Calculations on rhombohedral Zr$_2$Mo$_3$Ir (space group R$\bar{3}$m, #166) with SevenNet-l3i5 (machine-learned potential) yield a polycrystalline shear modulus in the Voigt-Reuss-Hill approximation of 35.62 GPa, an aggregate Young's modulus Y (VRH) of 101.4 GPa, a C$_{11}$ of 270.4 GPa, a C$_{12}$ of 206.3 GPa, a C$_{13}$ of 191.0 GPa and a C$_{33}$ of 281.1 GPa.

Calculations on WSiC2 (space group P63mc) with SevenNet-l3i5 (machine-learned potential) yield a polycrystalline shear modulus in the Voigt-Reuss-Hill approximation of 72.64 GPa, an aggregate Young's modulus Y (VRH) of 200.1 GPa, a C$_{11}$ of 406.5 GPa, a C$_{12}$ of 185.7 GPa, a C$_{13}$ of 207.8 GPa and a C$_{33}$ of 437.8 GPa.

Calculations on cubic Hf$_2$MoAg (space group Fm$\bar{3}$m, #225) with PET-OMAD-S (machine-learned potential) yield a polycrystalline shear modulus in the Voigt-Reuss-Hill approximation of 48.04 GPa, an aggregate Young's modulus Y (VRH) of 130.2 GPa, a C$_{11}$ of 196.0 GPa, a C$_{12}$ of 126.3 GPa, a C$_{44}$ of 59.60 GPa and a polycrystalline Poisson's ratio ν (Hill average) of 0.355.

With PBEsol, we obtain for rhombohedral In$_3$GaS$_3$Se$_3$ (space group R3, #146) a polycrystalline shear modulus in the Voigt-Reuss-Hill approximation of 20.22 GPa, an aggregate Young's modulus Y (VRH) of 55.55 GPa, a C$_{11}$ of 113.3 GPa, a C$_{12}$ of 70.44 GPa, a C$_{13}$ of 47.64 GPa and a C$_{33}$ of 104.9 GPa.

Calculations on trigonal NbTaCN (space group P31m, #157) with PET-OMat-S (machine-learned potential) yield a polycrystalline shear modulus in the Voigt-Reuss-Hill approximation of 152.2 GPa, an aggregate Young's modulus Y (VRH) of 385.6 GPa, a C$_{11}$ of 453.2 GPa, a C$_{12}$ of 202.5 GPa, a C$_{13}$ of 143.1 GPa and a C$_{33}$ of 598.3 GPa.

Calculations on tetragonal Ca$_2$SeH$_2$ (space group I4/mmm, #139) with MACE-MPA-0 (machine-learned potential) yield a polycrystalline shear modulus in the Voigt-Reuss-Hill approximation of 33.14 GPa, an aggregate Young's modulus Y (VRH) of 81.90 GPa, a C$_{11}$ of 124.0 GPa, a C$_{12}$ of 12.81 GPa, a C$_{13}$ of 21.19 GPa and a C$_{33}$ of 106.9 GPa.

With PBEsol, we obtain for MgS2 (space group Pnnm) a polycrystalline shear modulus in the Voigt-Reuss-Hill approximation of 31.22 GPa, an aggregate Young's modulus Y (VRH) of 80.62 GPa, a polycrystalline Poisson's ratio ν (Hill average) of 0.291, a longitudinal wave speed c$_L$ in a polycrystal of 6.428 km s⁻¹ and a transverse acoustic velocity v$_T$ in polycrystalline form of 3.489 km s⁻¹.

With PBEsol, we obtain for monoclinic CaMg$_2$In$_2$N$_4$ (space group Cm, #8) a polycrystalline shear modulus in the Voigt-Reuss-Hill approximation of 45.94 GPa, an aggregate Young's modulus Y (VRH) of 120.1 GPa, a polycrystalline Poisson's ratio ν (Hill average) of 0.307, a longitudinal wave speed c$_L$ in a polycrystal of 5.847 km s⁻¹ and a transverse acoustic velocity v$_T$ in polycrystalline form of 3.085 km s⁻¹.

With PET-OMat-S (machine-learned potential), we obtain for tetragonal Ni$_2$Au (space group I4/mmm, #139) a polycrystalline shear modulus in the Voigt-Reuss-Hill approximation of 46.91 GPa, an aggregate Young's modulus Y (VRH) of 128.9 GPa, a C$_{11}$ of 221.8 GPa, a C$_{12}$ of 146.3 GPa, a C$_{13}$ of 161.2 GPa and a C$_{33}$ of 174.2 GPa.

With MACE-MPA-0 (machine-learned potential), we obtain for orthorhombic HfSn$_2$GeO$_8$ (space group Cmm2, #35) a polycrystalline shear modulus in the Voigt-Reuss-Hill approximation of 96.85 GPa, an aggregate Young's modulus Y (VRH) of 247.7 GPa, a polycrystalline Poisson's ratio ν (Hill average) of 0.279, a longitudinal wave speed c$_L$ in a polycrystal of 6.615 km s⁻¹, a transverse acoustic velocity v$_T$ in polycrystalline form of 3.663 km s⁻¹ and a Θ$_D$ (elastic) of 533.4 K.

With rVV10, we obtain for monoclinic ZrTiBr$_8$ (space group P2, #3) a polycrystalline shear modulus in the Voigt-Reuss-Hill approximation of 7.78 GPa, an aggregate Young's modulus Y (VRH) of 20.06 GPa and a polycrystalline Poisson's ratio ν (Hill average) of 0.289.

With MACE-MPA-0 (machine-learned potential), we obtain for KRbLaYTe4 (space group P2/m) a polycrystalline shear modulus in the Voigt-Reuss-Hill approximation of 13.55 GPa, an aggregate Young's modulus Y (VRH) of 34.06 GPa, a max. Γ phonon freq. (computed cell) of 153.7 cm⁻¹, a polycrystalline Poisson's ratio ν (Hill average) of 0.257, a longitudinal wave speed c$_L$ in a polycrystal of 3.012 km s⁻¹ and a transverse acoustic velocity v$_T$ in polycrystalline form of 1.723 km s⁻¹.

Calculations on orthorhombic Pd$_5$Tl (space group Cmmm, #65) with PET-OMat-S (machine-learned potential) yield a polycrystalline shear modulus in the Voigt-Reuss-Hill approximation of 35.61 GPa, an aggregate Young's modulus Y (VRH) of 98.50 GPa, a polycrystalline Poisson's ratio ν (Hill average) of 0.383, a longitudinal wave speed c$_L$ in a polycrystal of 3.887 km s⁻¹, a transverse acoustic velocity v$_T$ in polycrystalline form of 1.693 km s⁻¹ and a Θ$_D$ (elastic) of 224.1 K.

Calculations on hexagonal Mg$_4$IrPdIn$_2$ (space group P$\bar{6}$m2, #187) with MACE-MPA-0 (machine-learned potential) yield a polycrystalline shear modulus in the Voigt-Reuss-Hill approximation of 25.56 GPa, an aggregate Young's modulus Y (VRH) of 68.52 GPa, a C$_{11}$ of 120.0 GPa, a C$_{12}$ of 85.40 GPa, a C$_{13}$ of 28.48 GPa and a C$_{33}$ of 126.7 GPa.

With MACE-MPA-0 (machine-learned potential), we obtain for tetragonal Ba$_{10}$LaEu (space group I4/mmm, #139) a polycrystalline shear modulus in the Voigt-Reuss-Hill approximation of 5.24 GPa, an aggregate Young's modulus Y (VRH) of 13.85 GPa, a C$_{11}$ of 22.50 GPa, a C$_{12}$ of 4.30 GPa, a C$_{13}$ of 12.02 GPa and a C$_{33}$ of 15.17 GPa.

With MACE-MPA-0 (machine-learned potential), we obtain for orthorhombic Na$_3$Ba$_2$CaP$_2$Sb (space group Amm2, #38) a polycrystalline shear modulus in the Voigt-Reuss-Hill approximation of 21.63 GPa, an aggregate Young's modulus Y (VRH) of 53.35 GPa, a max. Γ phonon freq. (computed cell) of 210.0 cm⁻¹, a ΔH$_{mix}$ relative to Na$_3$Ba$_3$P$_2$Sb (P$\bar{6}$2m) and Na$_3$Ca$_3$P$_2$Sb (P$\bar{6}$2m) of 6.135 meV/atom, a polycrystalline Poisson's ratio ν (Hill average) of 0.234 and a longitudinal wave speed c$_L$ in a polycrystal of 4.123 km s⁻¹.

Calculations on monoclinic TlInPbBr$_2$I$_2$ (space group Cm, #8) with PET-MAD-S 1.6 (machine-learned potential) yield a polycrystalline shear modulus in the Voigt-Reuss-Hill approximation of 5.61 GPa, an aggregate Young's modulus Y (VRH) of 14.94 GPa, a max. Γ phonon freq. (computed cell) of 120.5 cm⁻¹, a ΔH$_{mix}$ relative to In$_2$PbBr$_2$I$_2$ (C2/m) and Tl$_2$PbBr$_2$I$_2$ (C2/m) of 0.254 meV/atom, a polycrystalline Poisson's ratio ν (Hill average) of 0.331 and a longitudinal wave speed c$_L$ in a polycrystal of 1.974 km s⁻¹.

With PET-MAD-S 1.6+D3(BJ) (machine-learned potential), we obtain for orthorhombic Zn$_2$SiO$_4$ (space group Pbam, #55) a polycrystalline shear modulus in the Voigt-Reuss-Hill approximation of 78.67 GPa, an aggregate Young's modulus Y (VRH) of 207.3 GPa, a polycrystalline Poisson's ratio ν (Hill average) of 0.317, a longitudinal wave speed c$_L$ in a polycrystal of 7.069 km s⁻¹, a transverse acoustic velocity v$_T$ in polycrystalline form of 3.657 km s⁻¹ and a Θ$_D$ (elastic) of 586.2 K. In experiments on Zn2SiO4 (willemite, R-3), the Debye temperature is 815 K (298 K, calorimetric, effective value from room-temperature heat capacity).

Calculations on hexagonal Sc$_3$NiAl$_3$Si$_2$ (space group P$\bar{6}$2m, #189) with MACE-MPA-0 (machine-learned potential) yield a polycrystalline shear modulus in the Voigt-Reuss-Hill approximation of 70.24 GPa, an aggregate Young's modulus Y (VRH) of 171.3 GPa, a C$_{11}$ of 174.3 GPa, a C$_{12}$ of 58.16 GPa, a C$_{13}$ of 65.93 GPa and a C$_{33}$ of 190.0 GPa.

Calculations on monoclinic Sr$_6$SSe$_3$Te$_2$ (space group C2/m, #12) with PET-OMAD-S (machine-learned potential) yield a polycrystalline shear modulus in the Voigt-Reuss-Hill approximation of 26.14 GPa, an aggregate Young's modulus Y (VRH) of 65.60 GPa, a polycrystalline Poisson's ratio ν (Hill average) of 0.255, a longitudinal wave speed c$_L$ in a polycrystal of 4.136 km s⁻¹, a transverse acoustic velocity v$_T$ in polycrystalline form of 2.372 km s⁻¹ and a Θ$_D$ (elastic) of 249.0 K.

With PBEsol, we obtain for MgGeP2O8 (space group C2/m) a polycrystalline shear modulus in the Voigt-Reuss-Hill approximation of 71.37 GPa, an aggregate Young's modulus Y (VRH) of 170.5 GPa, a polycrystalline Poisson's ratio ν (Hill average) of 0.194, a longitudinal wave speed c$_L$ in a polycrystal of 7.074 km s⁻¹ and a transverse acoustic velocity v$_T$ in polycrystalline form of 4.358 km s⁻¹.

With PET-OMAD-S (machine-learned potential), we obtain for Ca4SeS5 (space group Cm) a polycrystalline shear modulus in the Voigt-Reuss-Hill approximation of 15.34 GPa, an aggregate Young's modulus Y (VRH) of 41.67 GPa, a polycrystalline Poisson's ratio ν (Hill average) of 0.358, a longitudinal wave speed c$_L$ in a polycrystal of 4.804 km s⁻¹, a transverse acoustic velocity v$_T$ in polycrystalline form of 2.257 km s⁻¹ and a Θ$_D$ (elastic) of 269.8 K.

Calculations on tetragonal LaIrSiN (space group P4/nmm, #129) with MACE-MPA-0 (machine-learned potential) yield a polycrystalline shear modulus in the Voigt-Reuss-Hill approximation of 63.58 GPa, an aggregate Young's modulus Y (VRH) of 164.7 GPa, a C$_{11}$ of 206.4 GPa, a C$_{12}$ of 100.0 GPa, a C$_{13}$ of 92.53 GPa and a C$_{33}$ of 222.0 GPa.

With PBEsol, we obtain for rhombohedral Ga$_7$P$_4$As$_2$Sb (space group R3m, #160) a polycrystalline shear modulus in the Voigt-Reuss-Hill approximation of 43.34 GPa, an aggregate Young's modulus Y (VRH) of 108.5 GPa, a C$_{11}$ of 136.1 GPa, a C$_{12}$ of 44.92 GPa, a C$_{13}$ of 35.51 GPa and a C$_{33}$ of 149.3 GPa.

Calculations on WMoO6 (space group R3m) with AM05 yield a polycrystalline shear modulus in the Voigt-Reuss-Hill approximation of 36.63 GPa, an aggregate Young's modulus Y (VRH) of 101.1 GPa, a C$_{11}$ of 210.7 GPa, a C$_{12}$ of 115.4 GPa and a C$_{13}$ of 101.5 GPa.

With PET-OMat-S (machine-learned potential), we obtain for monoclinic ZrTiTa$_4$Mo$_6$ (space group C2/m, #12) a polycrystalline shear modulus in the Voigt-Reuss-Hill approximation of 39.61 GPa, an aggregate Young's modulus Y (VRH) of 111.3 GPa, a polycrystalline Poisson's ratio ν (Hill average) of 0.406, a longitudinal wave speed c$_L$ in a polycrystal of 4.607 km s⁻¹, a transverse acoustic velocity v$_T$ in polycrystalline form of 1.836 km s⁻¹ and a Θ$_D$ (elastic) of 241.1 K.

With PET-OMat-S (machine-learned potential), we obtain for monoclinic HgIn$_2$PbBr$_4$ (space group C2/m, #12) a polycrystalline shear modulus in the Voigt-Reuss-Hill approximation of 5.39 GPa, an aggregate Young's modulus Y (VRH) of 13.79 GPa, a polycrystalline Poisson's ratio ν (Hill average) of 0.281, a longitudinal wave speed c$_L$ in a polycrystal of 1.786 km s⁻¹, a transverse acoustic velocity v$_T$ in polycrystalline form of 0.986 km s⁻¹ and a Θ$_D$ (elastic) of 99.21 K.

Calculations on CdSiN2 (space group I-42d) with PET-OMAD-S (machine-learned potential) yield a polycrystalline shear modulus in the Voigt-Reuss-Hill approximation of 82.79 GPa, an aggregate Young's modulus Y (VRH) of 215.4 GPa, a C$_{11}$ of 271.4 GPa, a C$_{12}$ of 138.6 GPa, a C$_{13}$ of 149.1 GPa and a C$_{33}$ of 215.7 GPa.

With PET-OMat-S (machine-learned potential), we obtain for triclinic RbGaBr$_2$Cl (space group P$\bar{1}$, #2) a polycrystalline shear modulus in the Voigt-Reuss-Hill approximation of 2.00 GPa, an aggregate Young's modulus Y (VRH) of 5.34 GPa, a max. Γ phonon freq. (computed cell) of 327.2 cm⁻¹, a ΔH$_{mix}$ relative to RbGaCl$_3$ (C2/m) and RbGaBr$_3$ (C2/m) of -1.140 meV/atom, a polycrystalline Poisson's ratio ν (Hill average) of 0.335 and a longitudinal wave speed c$_L$ in a polycrystal of 1.635 km s⁻¹.

With rev-vdW-DF2, we obtain for tetragonal NaCuC$_2$ (space group P4/mmm, #123) a polycrystalline shear modulus in the Voigt-Reuss-Hill approximation of 21.95 GPa, an aggregate Young's modulus Y (VRH) of 56.65 GPa, a C$_{11}$ of 44.72 GPa, a C$_{12}$ of 14.30 GPa and a C$_{13}$ of 2.72 GPa.

With SevenNet-0 (machine-learned potential), we obtain for tetragonal PbTe$_3$ (space group P4/mmm, #123) a polycrystalline shear modulus in the Voigt-Reuss-Hill approximation of 14.16 GPa, an aggregate Young's modulus Y (VRH) of 38.12 GPa, a C$_{11}$ of 63.07 GPa, a C$_{12}$ of 45.34 GPa, a C$_{13}$ of 15.41 GPa and a C$_{33}$ of 93.30 GPa.

With PBEsol, we obtain for SrPb2SnTe4 (space group P2/m) a polycrystalline shear modulus in the Voigt-Reuss-Hill approximation of 23.54 GPa, an aggregate Young's modulus Y (VRH) of 59.62 GPa, a polycrystalline Poisson's ratio ν (Hill average) of 0.267, a longitudinal wave speed c$_L$ in a polycrystal of 3.258 km s⁻¹ and a transverse acoustic velocity v$_T$ in polycrystalline form of 1.838 km s⁻¹.